Simulation summary

PBEsol predicts that monoclinic ordered Sc$_{0.5}$Ga$_{0.25}$Al$_{0.25}$N in C2/m (remark: without LO-TO splitting) has a top optical phonon of 661 cm-1.